Calculated properties

KEu2I5 (P21/c), at 300 K
functional: r2SCAN+rVV10
lattice thermal conductivity (a): 0.33 W/(m K)
lattice thermal conductivity (b): 0.41 W/(m K)
lattice thermal conductivity (c): 0.38 W/(m K)

Cu2(OH)3Cl (copper oxychloride) (#62), at a temperature of 300 K
functional: r²SCAN
lattice thermal conductivity (a): 5.1 W/(m K)
lattice thermal conductivity (b): 3.8 W/(m K)
lattice thermal conductivity (c): 3.0 W/(m K)

Sr3CoN3 (P63/m), at 600 K
functional: r²SCAN
lattice thermal conductivity: 2.7 W/(m K)
isotopically pure lattice thermal conductivity: 2.7 W/(m K)
lattice thermal conductivity in 100 nm grains: 1.9 W/(m K)
lattice thermal diffusivity: 1.3 mm²/s
isochoric heat capacity: 2.10 MJ/(m³ K)
heat capacity weighted anharmonic linewidth percent of frequency: 4.4

Ag2GeO3 (P212121), at 300 K
functional: r²SCAN
lattice thermal conductivity: 1.4 W/(m K)
isotopically pure lattice thermal conductivity: 1.4 W/(m K)
lattice thermal conductivity in 100 nm grains: 1.2 W/(m K)
lattice thermal diffusivity: 0.59 mm²/s
isochoric heat capacity: 2.34 MJ/(m³ K)
heat capacity weighted anharmonic linewidth percent of frequency: 4.2

Ba3GeS5 (Pnma), at 300 K
functional: r2SCAN+rVV10
lattice thermal conductivity (a): 0.84 W/(m K)
lattice thermal conductivity (b): 0.89 W/(m K)
lattice thermal conductivity (c): 0.95 W/(m K)

defect chalcopyrite ZnGa2Se4 (I-4), at 600 K
functional: r²SCAN
lattice thermal conductivity (a): 3.6 W/(m K)
lattice thermal conductivity (b): 3.6 W/(m K)
lattice thermal conductivity (c): 5.0 W/(m K)

AgAlCr4S8 (#216), at a temperature of 300 K
functional: r²SCAN
lattice thermal conductivity: 7.8 W/(m K)
isotopically pure lattice thermal conductivity: 7.9 W/(m K)
lattice thermal conductivity in 100 nm grains: 3.6 W/(m K)
lattice thermal diffusivity: 4.0 mm²/s
isochoric heat capacity: 1.97 MJ/(m³ K)
heat capacity weighted anharmonic linewidth percent of frequency: 0.68

KLi6TaO6 (#166), at a temperature of 300 K
functional: r²SCAN
lattice thermal conductivity (a): 7.7 W/(m K)
lattice thermal conductivity (b): 7.7 W/(m K)
lattice thermal conductivity (c): 8.1 W/(m K)

Y2O2(SO4) (yttrium oxysulfate) (#15), at a temperature of 300 K
functional: r²SCAN
lattice thermal conductivity (a): 3.0 W/(m K)
lattice thermal conductivity (b): 5.6 W/(m K)
lattice thermal conductivity (c): 4.8 W/(m K)

pyrochlore iron(III) fluoride, at a temperature of 600 K
functional: r2SCAN+U
lattice thermal conductivity: 2.6 W/(m K)
isotopically pure lattice thermal conductivity: 2.6 W/(m K)
lattice thermal conductivity in 100 nm grains: 2.2 W/(m K)
lattice thermal diffusivity: 1.2 mm²/s
isochoric heat capacity: 2.26 MJ/(m³ K)
heat capacity weighted anharmonic linewidth percent of frequency: 6.3

ordered Ba0.5Sr0.5MgF4 (#82), at a temperature of 300 K
functional: r²SCAN
lattice thermal conductivity (a): 1.5 W/(m K)
lattice thermal conductivity (b): 1.5 W/(m K)
lattice thermal conductivity (c): 1.3 W/(m K)

BaYAgTe2S (#63), at a temperature of 300 K
functional: r2SCAN+rVV10
lattice thermal conductivity (a): 2.5 W/(m K)
lattice thermal conductivity (b): 1.5 W/(m K)
lattice thermal conductivity (c): 1.8 W/(m K)